Calculated properties

| compound | system | functional | remark | quadrupole coupling C_Q of ¹⁷O [MHz] | field-gradient asymmetry η |
|---|---|---|---|---|---|
| amorphous InGaZnO4 of low density (4.75 g/cm³) | O atom (bonded to 4 Zn at 1.84 to 2.08 Å), defect-free, quenched sample 3 | r²SCAN | such values missed their lab check; a learned potential made the glass | 2.38 | 0.82 |